Calculated properties

formula & space group & system & theory & remark & result \\
\hline
catangasite (CTGS) & - & - & DFT-r2SCAN & - & electronic part of the relative permittivity (εel) 3.27; lowest optical phonon frequency at Γ 47 cm⁻¹; max. Gamma-point phonon frequency (incl. LO/TO splitting) 1038 cm⁻¹ \\
Co3Ge & Cmcm & - & DFT-r2SCAN & - & shear modulus of elasticity 73 GPa; E 195 GPa \\
ordered Mg0.5Zn0.5Te & I-42d & - & DFT-r2SCAN & - & atomic volume 31.2 Å³/atom \\
Na2CeO3 & C2/c & - & DFT-r2SCAN & - & self-trapped hole (STH) binding energy 0.54 eV; ε_STH − ε_VBM 1.37 eV \\
Zr2TiGe6 & Cmcm & - & DFT-r2SCAN & - & shear modulus of elasticity 79 GPa; E 193 GPa \\
Ni3SnGe & R-3m & - & DFT-r2SCAN & - & net magnetization 0.00 μB/atom \\
CCaO4Pa2 & R-3m & - & DFT-r2SCAN & - & formation energy -2.93 eV per atom \\
LiBiO2(OH)2 & C2/m & - & r²SCAN+D4 & - & atomic volume 10.4 Å³/atom \\
Cs2Cu2GeO6Ti & P2/c & - & DFT-HSE06 & - & theoretical direct band gap 2.81 eV; theoretical band-gap energy (incl. SOC) 2.56 eV \\
Ir4MnW3 & P2/m & - & DFT-r2SCAN & - & net magnetization 0.00 μB/atom \\
CCa4N4(101) slab & Pnma & - & r²SCAN+rVV10 & may be polar & surface formation energy 1.00 J m-2 \\
Cr2La3O12Ru2Sr & P1 & - & DFT-r2SCAN & - & bulk elastic modulus 185 GPa \\
N3TaTh & Pmn2_1 & - & DFT-PBEsol & - & bulk elastic modulus 240 GPa \\
Al7Co5Cu3Si & R3m & - & DFT-r2SCAN & - & net magnetization 0.07 μB/atom \\
BaN10Si7 & P1 & - & DFT-r2SCAN & - & atomic volume 11.2 Å³/atom \\
NaO3Ru & R-3 & transition: Néel & HSE06 fit to orders, Monte Carlo & - & antiferromagnetic ordering temperature T_N by HSE06 total-energy mapping 244 K \\
CdGeN2 & Pna21 & - & DFT-HSE06 & - & atomic volume 13.1 Å³/atom \\
N3UY2 & Immm & - & DFT-r2SCAN & - & formation energy -1.82 eV per atom \\
Sr17O16(O2) & P-6m2 & - & DFT-r2SCAN & - & atomic volume 18.1 Å³/atom \\
Cs2ZrO3 & Cmcm & - & r²SCAN+rVV10 & - & formation energy -2.62 eV per atom \\
B11Cs3H2Si & I4mm & - & DFT-HSE06 & - & theoretical energy band gap 0.57 eV \\
NiP6Pt2 & Pbca & - & DFT-r2SCAN & - & shear modulus of elasticity 127 GPa; E 306 GPa \\
Bi4Cl3Nb3O12 & P1 & - & r²SCAN+D4 & - & atomic volume 16.0 Å³/atom \\
C2SiZr3 & P6_3/mmc & - & DFT-r2SCAN & - & formation energy -0.92 eV per atom \\